Formula & Symmetry & Case & Functional & Remark & Result \\
\hline
rutile germania & P42/mnm, No. 136 & technetium substituting for germanium, global-minimum configuration found for each charge state & DD-r2SCAN & not checked against measurements & (1+/0) defect level above the top of the valence band 1.66 eV; dε(+1/0)/dP, referenced to the VBM 8 meV/GPa; pressure coefficient of the (+1/0) transition level relative to the conduction band, as depth below the CBM 44 meV/GPa \\
O_i close to the Si(001)–HfO2 boundary & - & 0.9 Å into the amorphous HfO2 from interface 2, the lower (001) face of Si against HfO2, bonded to 1 Hf + 1 Si at charge 0, bonded to 1 Hf + 1 Si at charge -2 & r²SCAN & one site in one model; one charge is only metastable; its rebonding leaves an atom further out short of a bond; the same calculation in HSE06 missed its lab check & trap energy E_T − E_V for the -1/-2 transition, referenced to the Si valence band -0.04 eV \\
Si dangling bond (backed by two Si and one O) with added SH near the interface of HfO2/SiO2 on Si(001) & - & bottom interface Si(001)/SiO2, no. 4, 0.5 Å on the Si side & HISS & one site in one model; the site was built around H, so may be tight; a lower structure may be missing; its depth differs with its charge; not checked against measurements & passivation reaction energy (negative if exothermic) exchanging atoms with orthorhombic S8 and H2 molecules (Fermi level at mid-gap of Si) -2.25 eV; ΔE_rxn for passivation (H2S in, 1/2 H2 out, E_F at Si midgap, neg. = exothermic) -1.75 eV \\
amorphous In-Zn oxide (In:Zn = 1:5) & - & In atom (bonded to 5 O; 3.32 Å from the defect) at an O vacancy (charge 0; the missing O was bonded to 4 Zn; nearest metals Zn at 1.6 Å, Zn at 1.8 Å, Zn at 1.8 Å, Zn at 2.2 Å and Zn at 2.7 Å) & r²SCAN & not checked against measurements; a learned potential made the glass; it may ionize in a larger cell; with the core hole its sign may differ & In 1s BE shift (initial state only) vs. mean In BE of the defect-free film 0.20 eV; In 1s binding energy shift in the initial-state approximation, relative to the same atom without the defect 0.01 eV \\